formula	space group	system	theory	remark	energy of adsorption per oxygen atom from 1/2 O2, negative when bound, neglecting zero-point vibrations [eV]
tetragonal MoSi2	No. 139	free-standing 0.68 nm thick (110) film, 3 atomic layers, with 5.6 O atoms/nm² adsorbed in an ordered layer on the top face	RPBE on rescaled r2SCAN geometries	not checked against measurements	-2.82